First-principles data

| Formula | Theory | Remark | Result |
|---|---|---|---|
| a single Hf adatom on Nb(110) | DFT (PBEsol) | the same calculation in r2SCAN+rVV10 missed its lab check on barriers | E_d (hopping, easiest direction) 0.263 eV |
| a single Si adatom on Pt(111) | RPBE | the same calculation in r2SCAN+rVV10 missed its lab check on barriers | E_d (hopping, easiest direction) 0.329 eV |
| one hafnium atom adsorbed on a 1T-phase HfS₂ monolayer | HSE06//r²SCAN+rVV10 | the same calculation in r2SCAN+rVV10 missed its lab check on barriers; the program warned about an electronic state; assumes that the spin changes freely along the path | E_d (hopping, easiest direction) 0.826 eV |
| a single F adatom on Re(0001) | DFT (PBEsol) | the same calculation in r2SCAN+rVV10 missed its lab check on barriers | E_d (hopping, easiest direction) 0.229 eV |
| one magnesium atom adsorbed on a 1T-phase PtSe₂ monolayer | HSE06//r²SCAN+rVV10 | the same calculation in r2SCAN+rVV10 missed its lab check on barriers | E_d (hopping, easiest direction) 0.218 eV |
| one gold atom adsorbed on a 1T-phase HfSe₂ monolayer | DFT (PBEsol) | the same calculation in r2SCAN+rVV10 missed its lab check on barriers | E_d (hopping, easiest direction) 0.268 eV |
| single Al adatom on Si(100)-(2×1), with one OH and one H on each dimer, and every OH on the same side of the row | rev-vdW-DF2 | the same calculation in r2SCAN+rVV10 missed its lab check on barriers; the adatom is only metastable, as it can react with the surface | E_d (hopping, easiest direction) 0.560 eV; second-lowest directional hopping barrier for surface diffusion 0.799 eV |
| isolated Pb adatom on the clean, Ti-terminated TiN(111) surface | RPBE | the same calculation in r2SCAN+rVV10 missed its lab check on barriers; the program warned about an electronic state; the slab's magnetism may be an artefact | E_d (hopping, easiest direction) 0.063 eV |
| Bi adatom on Ni(100) | r²SCAN+rVV10 | this method missed its lab check on barriers | E_d (hopping, easiest direction) 0.651 eV |
| a single Cu adatom on two layers of pseudomorphic Cu on W(110) | DFT (PBEsol) | not checked against measurements; it may sink or react before it hops; the adatom is partly embedded, or the surface buckles under it; the added element's arrangement is assumed | E_d (hopping, easiest direction) 0.356 eV |
| a single W adatom on Ru(0001) with Ge in a quarter of its top layer | RPBE | not checked against measurements; the added element's arrangement is assumed | E_d (hopping, easiest direction) 0.754 eV; adatom–surface atom exchange barrier, E_ex 0.936 eV |
| single Mo adatom on the Al(111) surface whose outermost layer is one-quarter Ag | r²SCAN+rVV10 | not checked against measurements; the adatom is metastable, as it's lower once it enters or rearranges the surface; functionals disagree on its spin; the added element's arrangement is assumed | E_d (hopping, easiest direction) 0.422 eV; adatom–surface atom exchange barrier, E_ex 0.752 eV |